H_i in a-In-Hf-O (In:Hf = 5:1), q = -1, H attached to an O that binds Hf at 2.28 Å, In at 2.43 Å and In at 2.57 Å, with the second-nearest O 2.11 Å from H by r2SCAN meta-GGA (remark: a learned potential made the glass; this method's wavenumbers just missed their lab check) => O-H stretching mode frequency (harmonic) 3690 cm^-1, O–H bond distance 0.969 angstrom, Bader atomic charge of H 0.56 e
amorphous ternary oxide containing gallium and zinc in a mole ratio of 1 to 1, O atom (neighbours Zn at 1.90 Å (which has 5 O), Zn at 1.94 Å (4 O), Zn at 1.95 Å (4 O)), defect-free quenched configuration #5 by LAK ΔSCF on r2SCAN geometries (remark: not checked against measurements; a learned potential made the glass) => O 1s binding energy relative to the average for oxygen in the defect-free film -0.84 eV
Si0.5Ge0.5(001)-2×1 (clean), band of the umbrella of CH3 bonded to Si (one mode per cell) at the reacting site after the step SiH3CH3(g) → SiH2CH3* + H* (at the two atoms of one dimer (bare Si and bare Si)), 2.5 nm² per periodic cell by rev-vdW-DF2 (remark: not checked against measurements; the product may have lower forms) => out-of-plane IR intensity per cell 0.5 km/mol
Si, (Ge_{Si} + Te_{Si}) complex, net magnetization 1 μB (q = +1), 0 μB (q = 0) by HISS (remark: depends on the cell's size; this method missed its lab check) => charge-state transition level (+/0) referenced to the VBM 1.30 eV, donor ionization energy (+/0) 0.11 eV
Sn on Ga's site near the interface of amorphous HfO2 on amorphous InGaZnO4, 1.2 Å into the amorphous InGaZnO4 from interface 1 by TASK (remark: one site in one model; shallow levels aren't counted; includes a wider rearrangement of the stack) => charge state stable throughout the band gap of amorphous InGaZnO4 1 e
Ni(tmeda)Cl2 adsorbed on Al/Ni-terminated NiAl(110) precovered with 3.0 CH3CH(CH2)CH3 per nm², 1.64 nm² cell, tmeda: tetramethylethylenediamine by optB88-vdW//rev-vdW-DF2 (remark: the same calculation in rev-vdW-DF2 missed its lab check on clean surfaces) => ΔE_ads (negative for stable adsorption) -1.60 eV, change in adsorption energy relative to the clean surface (positive = weaker binding) 0.16 eV
AlN(10-10), with one NH2 on each top Al and one H on each top N, after adsorbing 8.6 HCl per nm², removal of one surface atom as NH3(g), 0.93 nm² cell by rev-vdW-DF2//r2SCAN+rVV10 (remark: not checked against measurements; a rebuilt layer, which a real surface needn't reach; an upper bound) => removal energy at the easiest site found, with any ligands taken from the surface 1.24 eV
a 5-layer stack of H-MoTe2 in AbA BcB AbA BcB CaC stacking, sites lettered from the bottom, anions in capitals by optB86b-vdW (remark: not checked against measurements) => calculated VBM–CBM gap 0.8 eV
bixbyite In2O3 [Ia-3], interstitial H next to interstitial O, net spin 0 μB at charge +1 and 1 μB at charge 0, in a metastable form at charge +1 by DD-r2SCAN (remark: a lower electronic state was found; one charge is never the lowest (negative U); one vibration describes it poorly; the host also self-traps holes; such barriers missed their lab check, and real ones can be far lower) => E_b,p (classical, CC diagram, q = 0 before capture) 0.28 eV
SiC [P6_3mc, No. 186], 6H structure, tensile strain applied along [10-10], other strain components free to relax by r2SCAN meta-GGA => shortest interatomic distance d(Si–C) at the highest stress for pairs that were neighbours before straining 1.87 angstrom, longest Si-C distance at maximum stress among pairs that are neighbours in the undeformed lattice 2.23 angstrom
clean C54-TiSi2(001), surface Ti atom (bonded to 8 Si, and to Si of the adsorbate; level with the adsorbate-free surface's top heavy atom; one of 2 alike) beside reacted SiI4 (split into Si (on Si and Ti) and 4 × I (on Ti)), coverage = 0.64/nm2 by r2SCAN ΔSCF on r2SCAN+rVV10 geometries (remark: its lab check passed, but had no case like this; the thin slab distorts; the surface is metastable, as it has a lower form; other products may be lower) => ΔE_B(Ti 2p3/2) relative to the substrate line 0.58 eV, Ti 2p3/2 XPS shift due to initial-state effects, measured from the substrate's own peak 0.92 eV, Ti 2p3/2 core-level shift from the substrate line (final-state part only) -0.34 eV
bare Ir(111), C atom (bonded to 3 H and N; one of 4 alike) of intact adsorbed SiMe2(NMe2)2, coverage 0.98 per nm² by PBEsol ΔSCF on r2SCAN+rVV10 geometries (remark: not checked against measurements) => vacuum-referenced C 1s binding-energy shift (work function of the adsorbate-free surface added) vs. gas-phase SiMe2(NMe2)2 (C bonded to 3 H and N) 0.06 eV
amorphous Ga2O3, Ga atom (bonded to 4 O at 1.80 to 1.86 Å), defect-free, quenched sample 5 by r2SCAN meta-GGA (remark: such values missed their lab check; a learned potential made the glass) => ⁷¹Ga quadrupolar coupling constant C_Q 12.9 MHz, electric-field-gradient (EFG) asymmetry η 0.74
bare NiSi(010), in the setting Pnma, whose b is the shortest axis, C atom (bonded to 3 H and C; one of 3 alike) of intact adsorbed tBuOH, coverage 0.89 per nm² by r2SCAN ΔSCF on r2SCAN+rVV10 geometries (remark: its lab check passed, but had no case like this; the thin slab distorts; the surface is metastable, as it has a lower form; the hole is probably overscreened in this small cell) => C 1s BE (vs. E_F, one-point calibration to experiment) 285.42 eV
amorphous Si52N56H16 (a model of Si-rich SiN:H at 13 at.% H concentration), one NH3 molecule, energetically preferred site in one glass model, centered 1.14 Å from the nearest atom of the unperturbed network, closest approach H–N at 1.72 Å, guest at rest by r2SCAN+rVV10 (remark: the glass is a bond-switching model; bonds of the glass change; for the intact gas, which may also react with the glass) => rigid-host harmonic frequency ω of guest mode 7 (in descending order of frequency) 990 cm^-1, rigid-host harmonic frequency ω of guest mode 8 (in descending order of frequency) 880 cm^-1, rigid-host harmonic frequency ω of guest mode 9 (in descending order of frequency) 670 cm^-1, rigid-host harmonic frequency ω of guest mode 10 (in descending order of frequency) 360 cm^-1, rigid-host harmonic frequency ω of guest mode 11 (in descending order of frequency) 280 cm^-1, rigid-host harmonic frequency ω of guest mode 12 (in descending order of frequency) 200 cm^-1
decomposition of surface-bound CH2OH to surface-bound HCHO and H on Si-terminated ZrSi2(021) (c < a < b) by harmonic transition-state theory on rev-vdW-DF2 (remark: this method missed its lab check on barriers) => log10(k_f/s⁻¹) at 200 °C 6.9, log10(k_f/s⁻¹) at 300 °C 7.9, log10(k_f/s⁻¹) at 400 °C 8.7, log10 of the reverse reaction rate per site in s⁻¹ at unit coverages and 300 °C 3.4
amorphous In-Ga-Zn-O (In:Ga:Zn = 3:1:1), In atom (bonded to 5 O; to 6 O without the defect; 3.64 Å from the defect) at an O vacancy holding one H (charge +1; as H on metal; the missing O was bonded to 2 In and 2 Zn; nearest metals Zn at 1.5 Å, In at 2.2 Å, In at 2.3 Å, Zn at 2.3 Å and Zn at 3.4 Å) by HSE06 on r2SCAN geometries (remark: such values missed their lab check, which had only other elements; a learned potential made the glass) => C_Q(¹¹⁵In) 234 MHz
amorphous In-Ga-Zn-O (In:Ga:Zn = 1:3:6), O atom (bonded to 1 In and 3 Zn; 3.47 Å from the defect) at an O vacancy (charge +2; the missing O was bonded to 1 Ga and 3 Zn; nearest metals Zn at 2.3 Å, Zn at 2.5 Å, Zn at 2.6 Å, Ga at 2.8 Å and Zn at 3.2 Å) by HSE06 on r2SCAN geometries (remark: such values missed their lab check; a learned potential made the glass; includes a lasting rearrangement of the glass) => ¹⁷O QCC (C_Q) 2.56 MHz
Ru [P6_3/mmc, No. 194], brittle cleavage along a (0001) sheet of Se solutes occupying Ru lattice sites, 3.95 Se atoms/nm² (1 per 4 primitive surface cells), charge-neutral supercell, cleaved between atomic layers 2.13 Å apart, Se on the relaxed cleavage surface by r2SCAN meta-GGA => work function φ (of the face with Se) 4.8 eV
GaP, (Cd_{Ga} + Mg_{Ga}) complex, global-minimum configuration found for each charge state by HSE06 hybrid DFT (remark: the pair may not be bound; not checked against measurements) => charge-state transition level (-/2-) referenced to the VBM 0.49 eV, ∂(ε(-1/-2) − E_VBM)/∂P 2 meV/GPa, pressure coefficient of the (-1/-2) transition level relative to the conduction band, as depth below the CBM -23 meV/GPa
an extra Pd atom in hydrogenated amorphous silicon nitride (SiN:H) with 20% H, charge +2, Fermi level at mid-gap, mean over cells' lowest sites by r2SCAN meta-GGA (remark: not checked against measurements; the glass is a bond-switching model; the guest binds to a flaw of the glass in some cells) => solution energy relative to bulk Pd 3.65 eV, solution energy relative to an isolated Pd atom -0.45 eV
amorphous Si2N2O surface with 1.7 NH2/nm², 3.4 OH/nm² and 3.4 NH/nm², etch step (*O)Si(OH)3 + H2O(g) → *OH + Si(OH)4(g) (H2O breaking the last Si-O back bond, with a neighbouring group of the surface as the proton's relay; once the site has reacted with 2 H2O), Si center with Si-O distances of 1.62, 1.62, 1.63 and 1.63 Å before reaction, 1.62 Å bond cleaved, 1.18 nm² simulation cell by HSE06-D3(BJ)//r2SCAN+rVV10 (remark: one patch of a glass that a learned potential made; one site of one small amorphous model; the surface is metastable, as it has a lower form) => calculated E_gap (thin slab, incl. surface states, before reaction) 5.28 eV, HOMO level of the slab before the etch step (E_vac = 0) -6.52 eV, vacuum-referenced lowest unoccupied eigenvalue of the slab prior to the step -1.23 eV
bare GaAs(110), etch step *GaBr + Br2(g) → *GaBr-Br + Br (on 1 As), where Br is shared with Ga (Br2 splitting its Br-Br bond; once the site has reacted with 1 Br2), 1.35 nm² cell by r2SCAN+rVV10 (remark: the molecule first splits at other atoms; the saddle covers only a later part of the step) => Ga-Br distance at the transition state (a bond that the reaction forms) 3.06 Å, TS bond distance of the Br–Br bond cleaved in the reaction 3.39 angstrom
aqueous reaction [Y(SO4)(H2O)7]+ + SO42- ⇄ [Y(SO4)2(H2O)6]- + H2O, ligand, in any protonation state: sulfate by PBE0-D3(BJ)/SMD//B3LYP-D4 with 12 explicit outer waters (remark: the same calculation in ωB97M-V/SMD missed its lab check; the method's mean absolute error on like measurements is 3.3 log units) => log10 K_assoc at T = 25 °C 5.4